DFT results

crystal	symmetry	system	theory	remark	C$_{Q}$(⁶⁹Ga) [MHz]	spin density integrated over the atom's Voronoi cell [electrons]
wurtzite GaN	-	Ir interstitial defect, charge +2, spin 1/2, about Cs symmetry, nucleus: Ga with 4 N at 1.92 to 1.96 Å, 5.45 Å from the atom with the most spin	r2SCAN on HSE06 geometries	this charge is never the stable one	-10.1	0.004
β-Ga$_{2}$O$_{3}$	C2/m	Sn substituting for Ga paired with an O self-interstitial, charge 0, spin 1/2, on the Ga site with 6 O at a mean 2.00 Å, about C1 symmetry, nucleus: Ga with 5 O at 1.86 to 2.01 Å, 2.01 Å from the atom with the most spin	r2SCAN on HSE06 geometries	this charge is never the stable one	19.4	-0.009